hexagonal InGaO3(0001)/orthorhombic GeS(100) interface by r2SCAN+rVV10 → work of separation 0.514 J/m², shortest distance across 1.75 Å, interface dipole -0.890 eV